Formula & System & Functional & Remark & sum of Au atomic spin populations [electrons] & sum of Se atomic spin populations [electrons] & sum of Si atomic spin populations [electrons] \\
\hline
c-silicon & Se$_{\mathrm{Si}}$-Au$_{\mathrm{Si}}$, 0 charge state, S = 1/2, symmetry close to Cs & r²SCAN on HSE06 geometries & sensitive to the k-mesh & 0.19 & 0.01 & 0.80 \\